Simulation summary

With r2SCAN+rVV10 on r2SCAN geometries, we obtain for interstitial Be in a-SiN:H with 20 at.% H (charge 0, mean over cells' lowest sites) (remark: not checked against measurements; the glass is a bond-switching model; the glass settled further in some cells; the guest binds to a flaw of the glass in some cells) a formation energy in the Be-rich limit (bulk Be reference) of -1.48 eV and an incorporation energy relative to an isolated Be atom of -5.36 eV. Calculations on Sn on C's site in TaC (Fm-3m) with r2SCAN (remark: not checked against measurements) yield a heat of solution of tin (references: bulk Sn, diamond-phase carbon) of 8.80 eV. Calculations on Rh_Hf in cubic hafnium monocarbide (Fm-3m, cubic) (rich limits set by the pure elements or spontaneous vacancies, ignoring other compounds) with r2SCAN (remark: not checked against measurements) yield a solution energy of Rh under Hf-rich conditions, relative to bulk Rh of 3.75 eV and a solution energy of Rh under C-rich conditions, relative to bulk Rh of 2.30 eV. With DD-PBE0 on r2SCAN geometries, we obtain for an extra Mo atom in amorphous MgSiO3 (charge +3, Fermi level at mid-gap, mean over cells' lowest sites) (remark: not checked against measurements; a learned potential made the glass) an incorporation energy relative to an isolated Mo atom of -3.87 eV. With optB86b-vdW on r2SCAN geometries, we obtain for Sn_Rh in cubic rhodium aluminide (Pm-3m, cubic) (rich limits set by the pure elements or spontaneous vacancies, ignoring other compounds) (remark: not checked against measurements; may not be converged with the cell's size) a solution energy of Sn under Rh-rich conditions, relative to bulk Sn of 4.72 eV and a solution energy of Sn under Al-rich conditions, relative to bulk Sn of 2.99 eV. Calculations on Cd_Mo in cubic trimolybdenum silicide (Pm-3n, cubic) (rich limits set by the pure elements or spontaneous vacancies, ignoring other compounds) with PBEsol on r2SCAN geometries (remark: not checked against measurements) yield a solution energy of Cd under Mo-rich conditions, relative to bulk Cd of 3.34 eV and a solution energy of Cd under Si-rich conditions, relative to bulk Cd of 2.85 eV. With RPBE on r2SCAN geometries, we obtain for Sn_C in hexagonal tungsten carbide (P-6m2, hexagonal) (rich limits set by the pure elements or spontaneous vacancies, ignoring other compounds) (remark: not checked against measurements) a solution energy of Sn under W-rich conditions, relative to bulk Sn of 9.24 eV and a solution energy of Sn under C-rich conditions, relative to bulk Sn of 9.65 eV. With PBEsol on r2SCAN geometries, we obtain for Ir_Al in hexagonal Ti2AlC (P6_3/mmc, hexagonal) (remark: not checked against measurements) a defect formation energy of dissolved Ir, chemical potentials fixed by bulk Ir and bulk Al of 0.62 eV. With DD-PBE0 on r2SCAN geometries, we obtain for an Ir atom added to borophosphosilicate glass (3 B : 2 P : 14 Si) (charge 0, mean over cells' lowest sites) (remark: not checked against measurements; the glass is a bond-switching model) an incorporation energy relative to an isolated Ir atom of -1.98 eV. With PBEsol on r2SCAN geometries, we obtain for Bi_i in amorphous La2O3 (charge +2, Fermi level at mid-gap, mean over cells' lowest sites) (remark: not checked against measurements; a learned potential made the glass; an electronic state is unsure; the glass settled further in some cells; this method may prefer other sites) a formation energy in the Bi-rich limit (bulk Bi reference) of 0.30 eV and an incorporation energy relative to an isolated Bi atom of -2.60 eV. With PBEsol on rescaled r2SCAN geometries, we obtain for interstitial B in Zr (P63/mmc) (most stable site, B next to 6 Zr, B taken from B2H6 with release of H2) (remark: the same calculation in r2SCAN missed its lab check on heats of solution) a solution energy E_sol excluding zero-point energy of -0.39 eV and a ZPE-corrected solution energy (ZPE from r2SCAN) of -0.73 eV. Calculations on interstitial Ge in Ni2Si (Pnma) with PBEsol on r2SCAN geometries (remark: not checked against measurements; it pushes an atom of Si off its site) yield a Ge defect formation energy (reference: elemental bulk Ge) of 4.07 eV. Calculations on Mg_i in hexagonal hafnium diboride (P6/mmm, hexagonal) with r2SCAN (remark: not checked against measurements; may not be converged with the cell's size; it pushes an atom of B off its site) yield a Mg defect formation energy (reference: elemental bulk Mg) of 11.37 eV. Calculations on K at the Ti position in Ti$_{5}$Si$_{3}$ (titanium silicide) (#193) (the lowest of the inequivalent sites, rich limits set by the pure elements or spontaneous vacancies, ignoring other compounds) with optB86b-vdW on r2SCAN geometries (remark: not checked against measurements) yield a solution energy of K under Ti-rich conditions, relative to bulk K of 4.94 eV and a solution energy of K under Si-rich conditions, relative to bulk K of 3.70 eV. Calculations on one H2O molecule in GeSe in the amorphous state (at one cell's lowest site, centred 1.11 Å from the nearest atom of the undisturbed glass, closest contact O to Ge 2.00 Å) with PBE0-D3(BJ) on r2SCAN+rVV10 geometries (remark: not checked against measurements; a learned potential made the glass) yield a solution energy (relative to the free gas, negative if bound) of -0.52 eV. With PBEsol on r2SCAN geometries, we obtain for Re on Si's site in MoSi2 (I4/mmm) (remark: not checked against measurements; may not be converged with the cell's size) a defect formation energy of dissolved Re, chemical potentials fixed by bulk Re and bulk Si of 4.28 eV. Calculations on interstitial F in NbN (P-6m2) (most stable site, F next to 3 Nb and 6 N, F taken from HF with release of H2) with r2SCAN+rVV10 on rescaled r2SCAN geometries (remark: not checked against measurements) yield a solution energy E_sol excluding zero-point energy of 3.17 eV and a ZPE-corrected solution energy (ZPE from r2SCAN) of 3.16 eV. With r2SCAN+rVV10 on rescaled r2SCAN geometries, we obtain for I trapped at a vacancy of Ni in Ni3Al (Pm-3m) (I next to 11 Ni and 1 Al, one Al atom moved from its own site to a site of Ni, including the vacancy's formation, I taken from I2 gas, removed Ni referred to the pure element) (remark: not checked against measurements; run without spin, though r2SCAN would give the crystal moments) a solution energy E_sol excluding zero-point energy of 2.81 eV and a ZPE-corrected solution energy (ZPE from r2SCAN) of 2.84 eV. With optB86b-vdW on r2SCAN geometries, we obtain for Pd_Ir in orthorhombic iridium monosilicide (Pnma, orthorhombic) (rich limits set by the pure elements or spontaneous vacancies, ignoring other compounds) (remark: not checked against measurements) a solution energy of Pd under Ir-rich conditions, relative to bulk Pd of -0.14 eV and a solution energy of Pd under Si-rich conditions, relative to bulk Pd of -1.44 eV. Calculations on Ga_i in cubic trinickel silicide (Pm-3m, cubic) with RPBE on r2SCAN geometries (remark: not checked against measurements; it pushes an atom of Si off its site) yield a Ga defect formation energy (reference: elemental bulk Ga) of 3.02 eV. Calculations on iodine trapped by the ruthenium vacancy in cubic ruthenium aluminide (Pm-3m, cubic) (I next to 7 Ru and 7 Al, one Al atom moved from its own site to a site of Ru, including the vacancy's formation, I taken from HI with release of H2, removed Ru referred to the pure element) with r2SCAN+rVV10 on rescaled r2SCAN geometries (remark: not checked against measurements) yield a solution energy E_sol excluding zero-point energy of 3.69 eV and a ZPE-corrected solution energy (ZPE from r2SCAN) of 3.72 eV. With r2SCAN, we obtain for Fe on C's site in MoC (P-6m2) (rich limits set by the pure elements or spontaneous vacancies, ignoring other compounds) (remark: not checked against measurements) a solution energy of Fe under Mo-rich conditions, relative to bulk Fe of 4.55 eV and a solution energy of Fe under C-rich conditions, relative to bulk Fe of 4.98 eV. Calculations on Pd on Zr's site in ZrC (Fm-3m) with optB86b-vdW on r2SCAN geometries (remark: not checked against measurements) yield a defect formation energy of dissolved Pd, chemical potentials fixed by bulk Pd and bulk Zr of 5.36 eV. Calculations on Cl_i in tetragonal tungsten disilicide (I4/mmm, tetragonal) (most stable site, Cl next to 2 W and 6 Si, Cl taken from Cl2 gas) with RPBE on rescaled r2SCAN geometries (remark: not checked against measurements) yield a solution energy E_sol excluding zero-point energy of 8.56 eV and a ZPE-corrected solution energy (ZPE from r2SCAN) of 8.61 eV. With PBEsol on r2SCAN geometries, we obtain for interstitial W in organosilicate glass (SiCOH) with a CH3/Si ratio of 2/3 (charge +2, Fermi level at mid-gap, mean over cells' lowest sites) (remark: not checked against measurements; the glass is a bond-switching model) a formation energy in the W-rich limit (bulk W reference) of 7.60 eV and an incorporation energy relative to an isolated W atom of -1.54 eV. Calculations on In_Ta in hexagonal tantalum mononitride (P-62m, hexagonal) (the lowest of the inequivalent sites) with PBEsol on r2SCAN geometries (remark: not checked against measurements; may not be converged with the cell's size) yield a defect formation energy of dissolved In, chemical potentials fixed by bulk In and bulk Ta of 3.95 eV. Calculations on Cr_i in cubic hafnium mononitride (Fm-3m, cubic) with r2SCAN (remark: not checked against measurements) yield a Cr defect formation energy (reference: elemental bulk Cr) of 8.50 eV. Calculations on Cr_Ir in cubic IrAl (Pm-3m, cubic) with optB86b-vdW on r2SCAN geometries (remark: not checked against measurements) yield a defect formation energy of dissolved Cr, chemical potentials fixed by bulk Cr and bulk Ir of 1.34 eV. Calculations on Rh_Ti in hexagonal titanium diboride (P6/mmm, hexagonal) with RPBE on r2SCAN geometries (remark: not checked against measurements; may not be converged with the cell's size) yield a defect formation energy of dissolved Rh, chemical potentials fixed by bulk Rh and bulk Ti of 4.30 eV. Calculations on Ag_i in amorphous Al3O3N (charge -1, Fermi level at mid-gap, mean over cells' lowest sites) with r2SCAN+rVV10 on r2SCAN geometries (remark: not checked against measurements; a learned potential made the glass) yield a formation energy in the Ag-rich limit (bulk Ag reference) of 3.45 eV and an incorporation energy relative to an isolated Ag atom of 0.28 eV. With optB86b-vdW on r2SCAN geometries, we obtain for Sc on Ni's site in NiSi (Pnma) (rich limits set by the pure elements or spontaneous vacancies, ignoring other compounds) (remark: not checked against measurements) a solution energy of Sc under Ni-rich conditions, relative to bulk Sc of 1.88 eV and a solution energy of Sc under Si-rich conditions, relative to bulk Sc of 0.90 eV. With PBE0-D3(BJ) on r2SCAN+rVV10 geometries, we obtain for one H2O molecule in Si30B8O72 glass (a borosilicate with cation ratio B:Si = 4:15) (at one cell's lowest site, centred 2.06 Å from the nearest atom of the undisturbed glass, closest contact O to B 1.70 Å) (remark: not checked against measurements; the glass is a bond-switching model) a solution energy (relative to the free gas, negative if bound) of -0.52 eV.